First-principles data

formula & symmetry & case & theory & undoped Seebeck coefficient at 900 K [μV/K] \\
\hline
Sb₂SeCl & R3̄m & temperature: 900 & a constant relaxation time in r2SCAN with spin-orbit coupling & -57 \\